Calculations on K2CoV2O7 [P-421m] with r²SCAN+U yield a calculated minimum direct energy gap of 2.78 eV.